First-principles data

r2SCAN run on Bi3InO6 [R-3] finished: mean electron effective mass = 1.20 m_e
r²SCAN+rVV10 run on C4H18CaCl2O8 [C2/c] finished: mean electron effective mass = 0.75 m_e
r2SCAN run on CaClHO [P6_3mc] finished: mean electron effective mass = 0.43 m_e
r²SCAN+rVV10 run on Ga4InTe7 [Pmn2_1] finished: mean electron effective mass = 2.20 m_e
r²SCAN+U run on melilite CoGe2O7Sr2 finished: mean electron effective mass = 0.44 m_e
r²SCAN+rVV10 run on Cl4Cs2NaTl [P2/m] finished: mean electron effective mass = 0.72 m_e
r2SCAN run on AcZnPa2N5 [I4/mcm] finished: mean electron effective mass = 0.94 m_e
r²SCAN+rVV10 run on C16H17NO4 [P2_1] finished: mean electron effective mass = 18.00 m_e
r²SCAN+U+rVV10 run on Cl6Cs2MnTl2 [C2/m] finished: mean electron effective mass = 0.86 m_e
r2SCAN run on BrMoSe [F-43m] finished: mean electron effective mass = 0.87 m_e
r2SCAN run on Mg3N2 [Ia-3] finished: mean electron effective mass = 0.22 m_e
r2SCAN run on AcBeH5 [R-3c] finished: mean electron effective mass = 1.20 m_e